F-43m InSb host with carbon incorporated at 6.25% of the antimony lattice positions (9.0×10²⁰ cm⁻³), non-SOC calculation, ordered array of charge-neutral dopants, undoped r2SCAN+rVV10 cell parameters
functional: TASK on r2SCAN geometries
remark: not checked against measurements
Fermi level below the valence band edge (undoped host with as many holes in jellium): 0.322 eV

F-43m GaSb host with cadmium incorporated at 3.12% of the gallium lattice positions (5.5×10²⁰ cm⁻³), non-SOC calculation, ordered array of charge-neutral dopants, undoped r2SCAN+rVV10 cell parameters
functional: LAK on r2SCAN geometries
remark: not checked against measurements
Fermi level below the valence band edge: 0.243 eV
Fermi level below the conduction band edge: 0.962 eV

F-43m InAs host with mercury incorporated at 3.12% of the indium lattice positions (5.6×10²⁰ cm⁻³), non-SOC calculation, ordered array of charge-neutral dopants, undoped r2SCAN+rVV10 cell parameters
functional: HSE06 on r2SCAN geometries
remark: not checked against measurements
Fermi level below the valence band edge: 0.183 eV
Fermi level below the conduction band edge: 0.483 eV

Mg-doped GaAlAs$_2$ (P-4m2, 1.4×10²¹ cm⁻³, 12.5% of Al sites substituted), atomically ordered alloy, neutral dopants on a regular lattice, r2SCAN cell of the dopant-free crystal, SOC off
functional: r²SCAN
remark: not checked against measurements
Fermi level below the valence band edge (undoped host with as many holes in jellium): 0.285 eV

c-Si (Fd-3m) containing 1.5×10²¹ Be atoms per cm³ on lattice sites (3.12 at.%), non-SOC calculation, ordered array of neutral impurities, host at its undoped r2SCAN lattice constants
functional: LAK on r2SCAN geometries
remark: not checked against measurements
Fermi level below the valence band edge (undoped host with as many holes in jellium): 0.589 eV

F-43m InP host with calcium incorporated at 3.12% of the indium lattice positions (6.1×10²⁰ cm⁻³), non-SOC calculation, ordered array of charge-neutral dopants, undoped r2SCAN+rVV10 cell parameters
functional: HSE06 on r2SCAN geometries
remark: not checked against measurements
Fermi level below the valence band edge (undoped host with as many holes in jellium): 0.185 eV

niobium-doped 2H-MoS$_2$ (P63/mmc) at a doping level of 5.8×10²⁰ atoms/cm³ (3.12% Mo-site substitution), layered bulk crystal, periodic neutral dopants, pristine r2SCAN+rVV10 cell, no SOC
functional: TASK on r2SCAN+rVV10 geometries
remark: not checked against measurements
Fermi level below the valence band edge (undoped host with as many holes in rigid bands): 0.335 eV
density of states at the Fermi level (undoped host with as many holes in rigid bands): 2.8e+21 per eV per cm³

2H-WSe2 (P63/mmc) with Sb on 2.08% of the Se sites (6.7×10²⁰ cm⁻³), bulk layered crystal, periodic array of neutral dopants, at the undoped r2SCAN+rVV10 lattice, no spin-orbit coupling
functional: HSE06 on r2SCAN+rVV10 geometries
remark: not checked against measurements; the sampled k-points may miss some valleys
Fermi level below the valence band edge: 0.256 eV
Fermi level below the conduction band edge: 1.670 eV

Cd-doped GaAlAs$_2$ (P-4m2, 1.4×10²¹ cm⁻³, 12.5% of Ga sites substituted), atomically ordered alloy, neutral dopants on a regular lattice, r2SCAN cell of the dopant-free crystal, SOC off
functional: LAK on r2SCAN geometries
remark: not checked against measurements
Fermi level below the valence band edge (undoped host with as many holes in rigid bands): 0.285 eV
density of states at the Fermi level (undoped host with as many holes in rigid bands): 7.7e+21 per eV per cm³

F-43m CdTe host with lithium incorporated at 6.25% of the cadmium lattice positions (9.0×10²⁰ cm⁻³), non-SOC calculation, ordered array of charge-neutral dopants, undoped r2SCAN+rVV10 cell parameters
functional: LAK on r2SCAN geometries
remark: not checked against measurements
Fermi level below the valence band edge: 0.185 eV
Fermi level below the conduction band edge: 1.723 eV

ZnSe (F-43m) with As on 3.12% of the Se sites (6.9×10²⁰ cm⁻³), periodic array of neutral dopants, at the undoped r2SCAN lattice, no spin-orbit coupling
functional: r²SCAN
remark: not checked against measurements
Fermi level below the valence band edge (undoped host with as many holes in rigid bands): 0.143 eV
density of states at the Fermi level (undoped host with as many holes in rigid bands): 7.3e+21 per eV per cm³

F-43m GaP host with germanium incorporated at 3.12% of the phosphorus lattice positions (7.7×10²⁰ cm⁻³), non-SOC calculation, ordered array of neutral impurities, host at its undoped r2SCAN lattice constants
functional: r²SCAN
remark: not checked against measurements
Fermi level below the valence band edge: 0.190 eV
Fermi level below the conduction band edge: 1.892 eV